Computed values

binary-encounter-Bethe (BEB) theory on G0W0 levels//ωB97X-D3(BJ) predicts that gaseous GeH3(CF3) (name: (trifluoromethyl)germane) (remark: not checked against measurements) has a total electron-impact ionization cross section at 15 eV of 0.489 Å², a total electron-impact ionization cross section at 20 eV of 2.09 Å², a total electron-impact ionization cross section at 30 eV of 5.13 Å², a total electron-impact ionization cross section at 50 eV of 7.96 Å², a total electron-impact ionization cross section at 70 eV of 8.91 Å² and a total electron-impact ionization cross section at 100 eV of 9.11 Å².

HSE06 predicts that Ta on Zr's site next to Y on Zr's site in monoclinic ZrO2 (P21/c) (charge +1, spin 1/2, about C1 symmetry, nucleus: O with 3 Zr at 2.03 to 2.18 Å, 2.77 Å from the atom with the most spin) has an integrated p spin density inside the atomic PAW sphere of 0.050 electrons.

transition-state theory on HSE06-D3(BJ)//r2SCAN+rVV10 gives the reaction O-H* + InMe3 → O-InMe2* + CH4 (first ligand exchange) on Si(111), with one OH on each top Si atom (slab area 1.15 nm² per cell) (remark: r2SCAN+rVV10 missed its lab check on barriers) a common logarithm of the rate coefficient in s⁻¹ for reaction from the adsorbed state at T = 300 °C of 7.4 and a common logarithm of the rate coefficient in s⁻¹ for reaction from the adsorbed state at T = 400 °C of 8.1.

binary-encounter-Bethe (BEB) theory on Hartree-Fock orbitals with an ωB97M-V threshold gives gaseous As(NH2)(OtBu)2 (name: aminobis(tert-butoxy)arsine) (remark: not checked against measurements) a Maxwellian electron-impact ionization rate coefficient at T<sub>e</sub> = 2 eV of 4.8e-16 m³/s, a Maxwellian electron-impact ionization rate coefficient at T<sub>e</sub> = 3 eV of 4.2e-15 m³/s, a Maxwellian electron-impact ionization rate coefficient at T<sub>e</sub> = 5 eV of 3.1e-14 m³/s and a Maxwellian electron-impact ionization rate coefficient at T<sub>e</sub> = 10 eV of 1.8e-13 m³/s.

G0W0@ωB97X-D3(BJ)//ωB97X-D3(BJ) gives gaseous ZrF3Cl (name: chlorotrifluorozirconium) (remark: not checked against measurements) a binding energy of occupied level 7, counted from the highest, with levels of like energy grouped of 35.7 eV and a binding energy of occupied level 8, counted from the highest, with levels of like energy grouped of 36.4 eV.

optB88-vdW//rev-vdW-DF2 predicts that Me-amd adsorbed on Co/Si-terminated CoSi2(110) (Me-amd: N,N'-dimethylacetamidinate) (remark: the same calculation in rev-vdW-DF2 missed its lab check) has a ΔE<sub>f</sub> (vs. CH<sub>4</sub>(g), NH<sub>3</sub>(g), H<sub>2</sub>(g)) of 2.52 eV.

transition-state theory on RPBE with r2SCAN+rVV10's prefactor predicts that an isolated Nb adatom at the A-type step (square microfacet) of Al(111) (remark: the same calculation in r2SCAN+rVV10 missed its lab check on barriers; the adatom is metastable, as it's lower once it enters or rearranges the surface; functionals disagree on its spin; only a scale, as the barrier is under 3 kT) has a per-path rate constant for adatom hopping on the terrace at 250 °C of 1.6e+11 s⁻¹ and a per-path rate constant for adatom hopping on the terrace at 400 °C of 2.9e+11 s⁻¹.

DD-PBE0 on HSE06 geometries gives the calcium–zirconium complex (Ca<sub>Y</sub>–Zr<sub>Y</sub>) in cubic yttrium oxide (S = 1/2 center of charge -1 and roughly C1 symmetry, on one Y site coordinated by 6 O at 2.28 Å on average and another by 6 O at 2.28 Å on average) a spin population summed over all Ca atoms of 0.00 electrons, a spin population summed over all O atoms of 0.40 electrons, a spin population summed over all Y atoms of 0.36 electrons and a spin population summed over all Zr atoms of 0.23 electrons.

r2SCAN+rVV10 gives a gain peak (mostly the umbrella of CH3 bonded to Pt; the lower in wavenumber of 2 such) in the infrared difference spectrum (after less before, reacting groups only, field normal to the surface, 20 cm-1 line width) of the step Pt(MeCp)Me3 → C9H15Pt* + H* (Pt(MeCp)Me3 dissociates at a C-H bond of the ring's methyl) on Ir(111), with a quarter layer of O in fcc hollows (2×2) (1.0 nm² cell) (remark: such values missed their lab check in r2SCAN+rVV10; the product may have lower forms) a harmonic normal-mode frequency of 1236 cm⁻¹.

RPBE//r2SCAN+rVV10 predicts that α-quartz SiO2(10-10) with 7.6 vicinal silanols per nm², after adsorbing 1.5 HF per nm² (1.31 nm^2 surface supercell) has a vacuum level shift relative to the unmodified surface, referenced to the electrostatic potential deep in the slab of 0.05 eV.

HSE06 ΔSCF gives an O atom (bonded to 2 Si at 1.62 to 1.65 Å with an angle of 118°; 4.5 Å from the defect's centre; 0.5 Å into the amorphous SiO2 from the interface) at an O vacancy (charge 0; 1.7 Å into the amorphous SiO2 from the interface) in a stack of SiO<sub>2</sub>/4H-SiC(11-20) (remark: atoms' shifts narrowly missed their lab check; one small model of the interface) an O 1s binding energy shift relative to the average inside the defect-free amorphous SiO<sub>2</sub> of -0.73 eV.

PBEsol ΔSCF on r2SCAN+rVV10 geometries predicts that an O atom (bonded to C, and to Pd of the surface; accepting an H bond from O) of intact adsorbed hexafluoroacetylacetone (enol) on bare Pd(111) (coverage 0.95 per nm²) (remark: its lab check passed, but had no case like this) has an O 1s binding energy (referenced to the Fermi level, calibrated to one measured line) of 530.41 eV.

PBEsol on HSE06 geometries predicts that the scandium–titanium complex (Sc<sub>Hf</sub>–Ti<sub>Hf</sub>) in HfZrO<sub>4</sub> (HZO) (Pc, No. 7) (polar orthorhombic phase, Hf and Zr in alternate (001) planes, charge 0, spin 1/2, about C1 symmetry, nucleus: Zr with 7 O at 2.03 to 2.26 Å, 3.16 Å from the atom with the most spin) (remark: hardly checked against measurements for such a metal; a lower, rearranged state exists; the isotropic part is numerically unsure by about 3 MHz; the isotropic part lacks core polarization) has an isotropic component of the ⁹¹Zr hyperfine tensor of 1.39 MHz.

ωB97M-V//ωB97X-D3(BJ) gives gaseous Fe(CO)2(py) (name: dicarbonyl(pyridine)iron) (remark: not checked against measurements; spin-contaminated) an ionization energy (adiabatic) of 5.42 eV.

LAK on r2SCAN geometries gives an O atom (bonded to 1 In and 2 Zn; 3.76 Å from the defect) at an O vacancy holding one H (charge +1; as H on metal; the missing O was bonded to 4 Zn; nearest metals Zn at 2.0 Å, Zn at 2.0 Å, Zn at 2.9 Å, Zn at 2.9 Å and Zn at 3.3 Å) in amorphous In-Ga-Zn oxide (In:Ga:Zn = 1:3:6) (remark: such values missed their lab check; a learned potential made the glass) a ¹⁷O quadrupolar coupling constant C_Q of 4.68 MHz.

r2SCAN-D4//ωB97X-D3(BJ) predicts that the gas-phase insertion WBr5 + SiHCl → W(SiHBrCl)Br4 (remark: the same calculation in ωB97M-V missed its lab check on transition metals' reaction enthalpies; strong spin-orbit coupling is left out; the bond is only partly broken in the product) has a heat of reaction ΔH at 298 K of -225.6 kJ mol⁻¹.

HSE06 ΔSCF on r2SCAN geometries predicts that a hydroxyl's O at interstitial H (charge +1) in amorphous Ga-Zn-O with Ga:Zn = 2:1 (remark: a learned potential made the glass; without the cell's charged background, about 0.2 eV higher per unit of positive charge; some sites include a lasting rearrangement of the glass) has an avg. ΔBE(O 1s) (32 sites, vs. mean O BE of the defect-free film) of 1.29 eV, an O 1s core-level shift (CLS) from the mean O 1s BE of the defect-free film, minimum across 32 sites of 0.38 eV, an O 1s core-level binding energy shift relative to the O average in the defect-free film (maximum over 32 sites) of 2.45 eV, a site-averaged O 1s CLS in 2-fold gallium coordination (12 sites, site BE minus mean O BE in the defect-free film) of 1.33 eV, a chemical shift of the O 1s binding energy with respect to its average in the defect-free film, averaged over the 10 O atoms bound to 1 Ga and 1 Zn of 1.02 eV and a chemical shift of the O 1s binding energy with respect to its average in the defect-free film, averaged over the 8 O atoms bound to 1 Ga and 2 Zn of 1.66 eV.

LAK with a full core hole on r2SCAN geometries predicts that the O atom (of those within 4 Å) whose 1s level changes most at an O vacancy (charge 0) in amorphous Ga-Zn-O with Ga:Zn = 5:1 (remark: such values missed their lab check; a learned potential made the glass; some sites include a lasting rearrangement of the glass) has a spectral center of mass of the oxygen K-edge XAS within 528–548 eV, after 1 eV broadening and alignment to the measured ZnO peak, mean over the 3 oxygen sites 2-fold coordinated by gallium of 538.42 eV, a spectral centroid E<sub>c</sub> of the O K-edge absorption over 528–548 eV at 1 eV broadening, calibrated using the measured ZnO peak and averaged over the 14 sites with 2 Ga + 1 Zn coordination of 538.67 eV, a spectral center of mass of the oxygen K-edge XAS within 528–548 eV, after 1 eV broadening and alignment to the measured ZnO peak, mean over the 7 oxygen sites 3-fold coordinated by gallium of 538.74 eV, a spectral centroid E<sub>c</sub> of the O K-edge absorption over 528–548 eV at 1 eV broadening, calibrated using the measured ZnO peak and averaged over the 3 sites with 3 Ga + 1 Zn coordination of 538.88 eV, an O K-edge XANES onset energy shift with respect to the same atom in the defect-free host, 32-site average of -0.39 eV and a displacement of the oxygen K-edge absorption threshold energy from the same atom's defect-free value, minimum over 32 sites of -1.48 eV.

r2SCAN gives decohesion at a (10-10) layer of boron atoms substituting for nitrogen in TaN (tantalum nitride) (P-6m2, No. 187) (WC-type, B at 2.95 atoms/nm² (1 per 4 primitive cells of the plane), neutral cell, cleavage between planes 1.70 Å apart, N outermost on one fracture face and Ta on the other) (remark: r2SCAN probably overstates the clean faces' magnetism; the guest affects this cut only indirectly) a traction at a rigid opening displacement of 2.2 Å of 4.07 GPa.

r2SCAN ΔSCF gives the calcium–lithium complex (Ca<sub>Hf</sub>–Li<sub>i</sub>) in monoclinic hafnium oxide (P2<sub>1</sub>/c, No. 14) (charge -1, atom: Li with 5 O at 1.89 to 2.26 Å, 1 Ca at 2.33 Å and 1 Hf at 2.63 Å, part of the defect) (remark: such values missed their lab check, which had only other elements) a Li 1s core-level binding energy shift relative to substitutional Li on the Hf site in charge state -3 of 0.94 eV, an initial-state Li 1s binding-energy shift with respect to the Li_Hf defect with charge -3 of 1.54 eV and a final-state component of the Li 1s CLS (vs. Li_Hf with q = -3) of -0.60 eV.

RPBE ΔSCF on r2SCAN+rVV10 geometries predicts that a Si atom (bonded to 3 H and N, and to N of the surface) of intact adsorbed SiH3(NMe2) on bare, unpassivated (100) TiN (at a coverage of 0.86/nm²) (remark: not checked against measurements) has a core-level Si 2p3/2 binding-energy shift (relative to Si bonded to 3 H and N in gaseous SiH3(NMe2), after adding the adsorbate-free surface's work function) of -2.48 eV.

r2SCAN-D4//ωB97X-D3(BJ) predicts that gaseous Pd(NH2)(hfac) (name: amido(hexafluoroacetylacetonato)palladium) has an E<sub>el</sub>(S = 1) − E<sub>el</sub>(S = 0) of 0.28 eV.

PBE0-D3(BJ)/SMD//B3LYP-D4 predicts that the Sn-O bond-breaking step in wet etching of a tin-oxo resist by aqueous HCl (cluster model Sn(OH)<sub>3</sub>-OSn(OH)<sub>2</sub>CH<sub>3</sub>) (pathway with the new ligand coordinating to the metal first, 3 additional explicit waters, preformed etchant complex at 1 mol/L) (remark: this method missed its lab check; the metal has fewer neighbors than in many solids, so may react far more easily than its film; the metal may hold too few waters; ωB97M-V's barriers on metals are below measured ones; forms with a further bridge, which can be much lower, were left out) has an activation free energy at 25 °C (largest rise from the reactants or any earlier minimum) of 34.5 kJ mol⁻¹ and a lg(k/s⁻¹) per bond from Eyring theory at 25 °C and c(preassociated etchant) = 1 mol/L of 6.8.

rev-vdW-DF2 gives ZrSSe/ZrSe<sub>2</sub> heterobilayer (top/bottom) in AbC/CaB stacking, upper layer S-Zr-Se bottom to top (stacking notation starts at the bottom, capitals mark anions, common in-plane lattice imposed on the layers) (remark: not checked against measurements) an electrostatic potential difference (vacuum above minus vacuum below) of -65.6 mV.

r2SCAN predicts that a free-standing (110) nanofilm (thickness 0.83 nm) of HfSi<sub>2</sub> (hafnium disilicide) (Cmcm, No. 63) (14 atomic planes thick, silicon outermost on each side, initially 0.38 Å from the silicon plane beneath) has a relaxed interlayer distance between layers 1 and 2 from the top of 0.320 angstrom, a relaxed interlayer distance between layers 2 and 3 from the top of 0.979 angstrom and a relaxed interlayer distance between layers 3 and 4 from the top of 0.404 angstrom.

CCSD(T) with measured sublimation enthalpies and rev-vdW-DF2's formation energy of the solid predicts that the reaction ScCp3(g) + 5/2 SiH2Cl2(g) → ScSi(s) + 3 CpH(g) + 3/2 SiHCl3(g) + 1/2 HCl(g) has a ΔH<sub>rxn</sub>(298 K) of 1.98 eV.

HSE06 + one-dimensional multiphonon theory predicts that iron substituting for silicon in beta-silicon carbide (total magnetic moment 3 μB for q = +1 and 4 μB for q = 0) (remark: from an extrapolated curve; such values missed their lab check badly, and real capture can be far faster) has a direct multiphonon hole capture cross-section at 300 K, charge state 0 of 1.6e-15 cm², a direct multiphonon hole capture cross-section at 150 K, charge state 0 of 2e-15 cm², a direct multiphonon hole capture cross-section at 450 K, charge state 0 of 1.5e-15 cm², a hole capture coefficient C<sub>p</sub> at 300 K by direct multiphonon capture, initial charge state 0 of 1.4e-08 cm³/s and an activation energy of the hole capture cross section near 300 K for charge state 0 of 0.00 eV.

r2SCAN+rVV10 gives the reaction CH3(g) + H* → CH4(g) (abstraction by a radical) at a surface C atom on H-terminated diamond(110) (periodic surface cell, 1.07 nm²) a R(C-H) in the transition-state geometry, new bond of 1.47 angstrom, a R(C-H) in the transition-state geometry, bond broken of 1.29 angstrom and a lower bound on the magnitude of the imaginary frequency at the transition state of 1504 cm⁻¹.

r2SCAN predicts that polar orthorhombic Hf<sub>0.5</sub>Zr<sub>0.5</sub>O<sub>2</sub> (space group Pca2_1) with 6.25% of the cations replaced by Sr and 12.5% by Nb (zero stress, single Hf<sub>13</sub>Zr<sub>13</sub>Nb<sub>4</sub>Sr<sub>2</sub>O<sub>64</sub> SQS, single domain, axis 1 ∥ long axis, axis 3 ∥ P (fluorite reference)) (remark: not checked against measurements) has a d33 piezoelectric coefficient of -0.2 pm/V, a d31 piezoelectric coefficient of -7.8 pm/V, a d32 piezoelectric coefficient of -4.0 pm/V, a d15 piezoelectric coefficient of -3.9 pm/V, a d24 piezoelectric coefficient of 13.3 pm/V and a thin-film piezoelectric coefficient d33,f along c, substrate-clamped of -3.33 pm/V.

HSE06 on r2SCAN geometries predicts that a Ga atom (bonded to 5 O at 1.90 to 2.03 Å) (the lower in coupling of 2 such) in amorphous In-Ga oxide (In:Ga = 1:5) (defect-free, quenched sample 3) (remark: such values missed their lab check; a learned potential made the glass) has a ⁷¹Ga quadrupole coupling constant (C_Q) of -18.1 MHz.

LDA on r2SCAN+rVV10 geometries gives a free-standing Hf<sub>0.5</sub>Zr<sub>0.5</sub>O<sub>2</sub> slab (parent phase: polar orthorhombic Pca21, orientation: (001), cation layers: 6) (polar axis c, Hf and Zr in alternating planes, 1×2 cell, with 2 OH⁻ on the positive face and 2 H⁺ on the negative face, doped with 1 Mg for Hf and 1 O vacancy per 53 Å² cell, dopants in the outermost cation layer at the positive face) (remark: the same calculation in r2SCAN+rVV10 missed its lab check; the doped film is only metastable with the dopants in the middle; includes a rearrangement of a face with the dopants in the middle) a ΔE<sub>seg</sub> from the slab center, negative if favorable of -0.614 eV per Mg.

RPBE ΔSCF on r2SCAN+rVV10 geometries predicts that a C atom (bonded to H and 2 C, and to Ta of the surface) of intact adsorbed pyridine on bare Ta(110) (coverage 0.81 per nm²) (remark: its lab check passed, but had no case like this) has a C 1s binding energy (referenced to the Fermi level, calibrated to one measured line) of 284.52 eV.